Simulation summary

At the r2SCAN+rVV10 level, one HF molecule in a-As<sub>2</sub>Se<sub>3</sub> (remark: not checked against measurements; a learned potential made the glass; in some cells a lower path may be missing, or the gas only turns or shifts at the saddle) shows a median percolation barrier for permeation through 5 glass cells, each measured from the free gas of 0.25 eV, a permeation activation energy E<sub>P</sub> including zero-point energy (highest point of the easiest path across the glass, gas-phase reference, 5-cell median) of 0.30 eV, a median of E<sub>TS</sub> − E<sub>min</sub> for diffusion over 5 cells (TS: highest point of the easiest path through the glass, min: lowest-energy site) of 0.76 eV and a migration energy E<sub>m</sub> including zero-point energy (highest point of the easiest path across the glass, relative to the most stable site, 5-cell median) of 0.75 eV.

At the DFT-LDA level, Y-doped antipolar orthorhombic Pbca ZrO<sub>2</sub> with 12.5% Y on the cation sites and 3.12% charge-compensating O vacancies on the O sites (epitaxial constraint: polar phase (111), biaxial strain 0%, orientation of lowest energy for this phase, 1 SQS, Zr<sub>28</sub>Y<sub>4</sub>O<sub>62</sub>) (remark: not checked against measurements) shows a smallest pseudocubic lattice constant of 5.044 Å, an intermediate pseudocubic lattice constant of 5.104 Å and a largest pseudocubic lattice parameter of 5.188 Å.

According to PBEsol ΔSCF on r2SCAN+rVV10 geometries, a C atom (bonded to 3 H and C; one of 2 alike) of intact adsorbed iPrOH on pristine InP (110) facet (surface coverage 0.68 nm⁻²) (remark: its lab check passed, but had no case like this) has a C 1s binding energy (referenced to the vacuum level of the adsorbate-free surface, calibrated to one measured line) of 289.94 eV.

According to ωB97X-D3(BJ), gaseous TaO(OH)(OtBu)2 (name: bis(tert-butoxo)(hydroxo)oxotantalum) has a zero-point vibrational energy of 7.327 eV.

At the HSE level, La on Si's site near the interface of amorphous La2O3 on amorphous SiO2 (6.1 Å into the amorphous SiO2 from interface 1, at a site bonded to 4 O) (remark: one site in one model) shows a total spin magnetic moment (q = -1) of 0.00 Bohr magnetons, a shortest interatomic distance from the La atom to a bonded neighbour, O, charge state -1 of 2.207 Å and a Q(La) from IAO analysis, charge state -1 of 1.31 e.

At the HSE06-D3(BJ)//r2SCAN+rVV10 level, the reaction Cu* + I* + 2 pyridine(g) → Cu vacancy + CuI(py)2(g) (py = pyridine) at a top Cu atom (originally bonded to 3 I) on CuI(110) surface (surface unit cell of 1.52 nm²) (remark: not checked against measurements; includes a rearrangement of the surface; the vacancy's form may be peculiar to r2SCAN+rVV10) shows a ΔE<sub>rxn</sub> per atom removed (overall reaction) of 2.12 eV.

At the HSE06 on r2SCAN geometries level, an In atom (bonded to 4 O at 2.00 to 2.14 Å) in amorphous In-Zn oxide (In:Zn = 2:1) (defect-free, quenched sample 7) (remark: such values missed their lab check, which had only other elements; a learned potential made the glass) shows a ¹¹⁵In NMR quadrupolar coupling parameter C_Q of -375 MHz.

At the GGA-PBEsol level, the band of the torsion of OH bonded to Si (mixed with the Hf-C stretch of CH3 bonded to Hf; one mode per cell) at the reacting site after the step O-H* + Hf(MeCp)2Me(OMe) → O-Hf(MeCp)2Me* + MeOH on alpha-cristobalite SiO<sub>2</sub> (101) surface carrying 4.9 × 10¹⁴ single silanols/cm² (1.6 nm² supercell) (remark: not checked against measurements; the product may have lower forms; rough, from few k-points) shows a per-cell infrared absorption intensity summed over x and y in the surface plane of 51 km/mol.

According to r²SCAN, a Zn atom (bonded to 4 O; 3.68 Å from the defect) at an O vacancy holding one H (charge -1; as H on metal; the missing O was bonded to 1 Ga and 2 Zn; nearest metals Zn at 1.3 Å, Zn at 2.0 Å, Ga at 2.7 Å, Ga at 3.2 Å and Ga at 3.4 Å) in amorphous Ga-Zn oxide (Ga:Zn = 1:2) (remark: not checked against measurements; a learned potential made the glass; metals trap two of the electrons, and in HSE06 such forms are almost never as stable as charge +1; without the cell's charged background, about 0.2 eV higher per unit of positive charge; with the core hole its sign may differ) has an initial-state Zn 1s core-level shift (CLS) from the mean Zn binding energy in the defect-free film of -0.23 eV and an initial-state Zn 1s core-level shift (CLS) from the same atom's binding energy in the pristine structure of -0.01 eV.

According to RPBE on r2SCAN geometries, vacancy-mediated migration of cadmium in TaSi<sub>2</sub> (tantalum disilicide) [P6<sub>2</sub>22] (Si-site substitutional–vacancy pair, vacancy also on the Si site) (remark: not checked against measurements) has a binding energy of the solute–vacancy pair (positive values mean binding) of 0.15 eV.

At the DD-r2SCAN level, vanadium incorporated on the lanthanum sublattice in hexagonal lanthanum oxide [P-3m1] (spin state with total moment 1 μB for defect charge +3 and 0 μB for defect charge +2) (remark: such values missed their lab check) shows a vertical PL energy, conduction band electron captured by the defect at q = +3 of 3.80 eV.

At the PBEsol on r2SCAN+rVV10 geometries level, a shorted capacitor of wurtzite Al0.75Y0.25N (0001) between Co(0001) electrodes (8 cation planes thick, ordered alloy with zigzag chains of the rarer cation, hcp Co strained to fit the film, abrupt single-domain model) (remark: the same calculation in r2SCAN+rVV10 missed its lab check; includes any change in the interface's bonding) shows a Φ<sub>n</sub>(P away from electrode) − Φ<sub>n</sub>(P toward electrode) of -0.25 eV.

At the r²SCAN level, hafnium-doped GaAs (F-43m) with a dopant concentration of 6.9×10²⁰ atoms/cm³ (3.12% of the gallium replaced) (periodic dopants in charge state q = 0, undoped lattice parameters from r2SCAN, w/o SOC) (remark: not checked against measurements; one dopant per cell can't show mixed charge states; dopant states pin the Fermi level, so the carrier count is an estimate) shows a free electrons per dopant of 0.03.

According to harmonic transition-state theory on r2SCAN+rVV10//rev-vdW-DF2, CH<sub>3</sub>* dissociation to CH<sub>2</sub>* and H* on the Ir(211) surface at a precoverage of 8.2 CH<sub>3</sub> nm⁻² (1.09 nm² surface supercell) (remark: the same calculation in rev-vdW-DF2 missed its lab check on clean surfaces' barriers; the layer rearranges into a higher form than its reference, and a lower one may exist; the barrier may be too high, as the path starts above the reactants' lowest state) has a log10 of the reverse reaction rate per site in s⁻¹ at unit coverages and 300 °C of 6.4.

At the RPBE//rev-vdW-DF2 level, the surface reaction SiH<sub>3</sub>CH<sub>3</sub>* → SiH<sub>2</sub>CH<sub>3</sub>* + H* on CsCl-type RuSi (110), Ru/Si-terminated, carrying 14.4 Si per nm² beforehand (0.97 nm² surface supercell) (remark: not checked against measurements; the surface itself rearranges) shows a reaction energy with each species adsorbed separately of -0.33 eV.

At the r²SCAN level, a Ga atom (bonded to 4 O at 1.83 to 1.87 Å) in a-GaZnO (Ga:Zn = 2:1) (no defects, quench #7) (remark: such values missed their lab check; a learned potential made the glass) shows a ⁷¹Ga quadrupole coupling C_Q (eQV_zz/h) of -13.0 MHz and an electric field gradient asymmetry parameter of 0.12.